Compound  Space group  Case  Method  Result
HfZrSi2O8  I-4m2  Ga substituting for Si (site 2 of 2), 1 in 6  PBEsol  lattice constant a 6.609 Å; c 6.064 Å; mean dopant-site bond length (CN = 4) 1.797 Å; relative change in volume per atom 1.921 %
Mo2Pt4NiSi5  Pm  -  r2SCAN  lattice constant a 5.479 Å; b 3.426 Å; c 9.375 Å